PtRbCsCl$_{6}$ in F$\bar{4}$3m by GGA-PBE => hole conductivity effective mass (directional harmonic mean) 3.384 m0, polycrystalline shear modulus in the Voigt-Reuss-Hill approximation 5.36 GPa, aggregate Young's modulus Y (VRH) 13.63 GPa, maximum zone-centre phonon frequency ω$_{max}$ of the modelled cell 319.4 cm⁻¹, mixing energy relative to Rb$_{2}$PtCl$_{6}$ and Cs$_{2}$PtCl$_{6}$ in the Fm$\bar{3}$m structure 2.463 meV/atom, isotropic Poisson ratio (VRH) 0.271
HgCd$_{4}$MgSe$_{3}$S$_{3}$ in Cm by LAK => hole conductivity effective mass (directional harmonic mean) 0.404 m0
YScF6 in Fm-3m by GGA-PBE (remark: doubtful) => hole conductivity effective mass (directional harmonic mean) 4.002 m0
Sb$_{2}$Se$_{3}$ in Pnma, 2D slab, 2L by PBE+D3(BJ) => hole conductivity effective mass (directional harmonic mean) 0.801 m0
Sb$_{2}$Se$_{2}$Te in R$\bar{3}$m, 2D slab, 2L by PBE+D3(BJ) => hole conductivity effective mass (directional harmonic mean) 0.294 m0
Y$_{2}$K$_{2}$SO$_{3}$ in Pm by GGA-PBEsol => hole conductivity effective mass (directional harmonic mean) 0.702 m0, polycrystalline shear modulus in the Voigt-Reuss-Hill approximation 35.75 GPa, aggregate Young's modulus Y (VRH) 90.39 GPa, maximum zone-centre phonon frequency ω$_{max}$ of the modelled cell 457.6 cm⁻¹, mixing energy relative to KYS$_{2}$ and KYO$_{2}$ in the R$\bar{3}$m structure 75.06 meV/atom, isotropic Poisson ratio (VRH) 0.264
Mg2CdCl6 in P-31m by PBEsol+D3(BJ) (remark: doubtful) => hole conductivity effective mass (directional harmonic mean) 1.565 m0
Mg$_{2}$Ag$_{3}$LiC$_{4}$O$_{12}$ in P1 by r2SCAN+rVV10 (remark: doubtful) => hole conductivity effective mass (directional harmonic mean) 6.898 m0
Ca6N2SbAs in Fm-3m by r²SCAN => hole conductivity effective mass (directional harmonic mean) 0.229 m0, mixing energy relative to Ca$_{3}$NSb and Ca$_{3}$NAs in the Pm$\bar{3}$m structure 5.175 meV/atom
MoWTe$_{4}$ in Cm by PBE+D3(BJ) => hole conductivity effective mass (directional harmonic mean) 1.443 m0
ilmenite-type NbLiO$_{3}$ in R$\bar{3}$ by GGA-PBE => hole conductivity effective mass (directional harmonic mean) 1.804 m0
Li2SeS in P63mc by r²SCAN => hole conductivity effective mass (directional harmonic mean) 0.804 m0, mixing energy relative to LiS and LiSe in the P63/mmc structure 14.80 meV/atom
Al<sub>3</sub>InGaAs<sub>5</sub> in Pm, #6 by GGA-PBE => hole conductivity effective mass (directional harmonic mean) 0.171 m0
GeSiS$_{3}$O in P1 by GGA-PBEsol => hole conductivity effective mass (directional harmonic mean) 1.289 m0, mixing energy relative to GeSiO$_{4}$ and GeSiS$_{4}$ in the I$\bar{4}$ structure 47.26 meV/atom
GeO in P4/nmm, sheet, 3 layers by GLLB-SC => hole conductivity effective mass (directional harmonic mean) 2.430 m0
Sc8AlInN10 in P4/m by GGA-PBEsol => hole conductivity effective mass (directional harmonic mean) 0.405 m0, mixing energy relative to Sc$_{4}$InN$_{5}$ and Sc$_{4}$AlN$_{5}$ in the I4/m structure 9.700 meV/atom
Al4BSb3As2 in Cm by GGA-PBEsol => hole conductivity effective mass (directional harmonic mean) 0.186 m0, mixing energy relative to Al$_{4}$BSb$_{5}$ and Al$_{4}$BAs$_{5}$ in the Imm2 structure 0.925 meV/atom
WMoS2Te2 in Cm by LDA => hole conductivity effective mass (directional harmonic mean) 1.415 m0
As3N5 in Imm2 by optB88-vdW => hole conductivity effective mass (directional harmonic mean) 1.468 m0
V$_{2}$ScKCs$_{2}$O$_{8}$ in P3m1 by GGA-PBE (remark: doubtful) => hole conductivity effective mass (directional harmonic mean) 3.443 m0
Sc4AlInN6 in Cmmm by PBE+rVV10L (remark: doubtful) => hole conductivity effective mass (directional harmonic mean) 0.358 m0
K$_{3}$SbSe$_{4}$ in R3c by GGA-PBEsol => hole conductivity effective mass (directional harmonic mean) 1.201 m0
HgZnCd$_{4}$SSe$_{5}$ in P1 by GGA-PBE => hole conductivity effective mass (directional harmonic mean) 0.150 m0, mixing energy relative to Cd$_{4}$Hg$_{2}$SSe$_{5}$ and Cd$_{4}$Zn$_{2}$SSe$_{5}$ in the Cm structure -1.291 meV/atom
ScInGeSiO7 in P1 by GGA-PBE (remark: doubtful) => hole conductivity effective mass (directional harmonic mean) 2.286 m0